DFT results

Q: What does EV93 give for the Ga_Ge defect in zinc orthogermanate (Zn₂GeO₄) in #141 (substitution level 1/4)?
A: The net spin moment of the cell is 0.978 μB and the largest spin moment on one atom is 0.098 μB.

Task: estimate the HSE06 result for the neutral P_Al defect (site 1 of 3) in In₃Al₃P₂Sb₄ in #1 (24-atom supercell).
Answer: theoretical widest gap near the Fermi level 0.268 eV and theoretical gap between filled and empty levels 0.268 eV

Q: What does WC give for the (100) surface of BaNbRhAs2 in I-4m2 (6.1 Å film)?
A: The work function is 3.16 eV.

Q: What does SG4 give for the (100) surface plane of BaInP in #62 (11.4 Å thick)?
A: The work function is 3.32 eV.

Q: What does PBEsol give for Sr substituting for Np in NpH3 in P-3m1 (1 in 12)?
A: The substitution energy is -0.67 eV.

Q: What does rev-vdW-DF2 give for Al₃GaTeSe₃ in #8?
A: The hole mass (harmonic mean over directions) is 0.305 m_e.

Q: What does r²SCAN give for the neutral V_Al defect (next to 2 As and 2 Sb) in Ga₃Al₂As₃Sb₂ in #44 (vs. pure elements, 30 atoms/cell)?
A: The formation energy is 3.10 eV.

Task: estimate the r²SCAN result for the Ir_Pb defect in tetragonal perovskite lead(II) titanate (substitution level 1/8).
Answer: lattice constant a 3.869 Å